Simulation summary

[r2SCAN meta-GGA] 2H-WSe2 [P63/mmc], Cl on Se's site next to Mo on W's site, 2H polytype, at the measured lattice, charge +1: Bader charge of Se (one atom 2.6 Å from the defect's centre) = -0.51 e, Bader charge of W (mean over 2 atoms 2.6 Å from the defect's centre) = 1.12 e, Bader charge of Se (mean over 2 atoms 2.7 Å from the defect's centre) = -0.51 e, Bader charge of W (mean over 2 atoms 3.5 Å from the defect's centre) = 1.08 e, Bader charge of Se (mean over 4 atoms 3.5 Å from the defect's centre) = -0.52 e, Bader charge of Se (mean over 4 atoms 4.2 Å from the defect's centre) = -0.52 e
[r2SCAN meta-GGA] zinc-blende ZnSe [F-43m], vacancy of Zn next to a vacancy of Zn, charge -2: Bader charge of Se (one atom 1.7 Å from the defect's centre) = -0.32 e, Bader charge of Se (mean over 2 atoms 3.0 Å from the defect's centre) = -0.75 e, Bader charge of Se (mean over 2 atoms 3.1 Å from the defect's centre) = -0.76 e, Bader charge of Zn (mean over 4 atoms 3.4 Å from the defect's centre) = 0.79 e, Bader charge of Se (one atom 3.6 Å from the defect's centre) = -0.42 e, Bader charge of Se (one atom 4.1 Å from the defect's centre) = -0.75 e
[r2SCAN meta-GGA] zinc-blende indium monophosphide, selenium–hydrogen complex (Se_P–H_i), charge 0, atom: Se with 4 In at 2.68 to 3.13 Å, part of the defect: Bader charge of Se (ground state) = -0.76 e